Calculated properties

crystal & symmetry & theory & result \\
\hline
Co2MnSiO6 & P-1, No. 2 & r2SCAN+U & density 4.91 g cm⁻³; energy above the convex hull of competing phases 42 meV/atom \\
CuGaSi2 & P-3m1 & r2SCAN & density 4.53 g cm⁻³; energy above the convex hull of competing phases 62 meV/atom; E_coh per atom 4.01 eV atom⁻¹; electronic DOS g(EF) 0.12 per eV per atom \\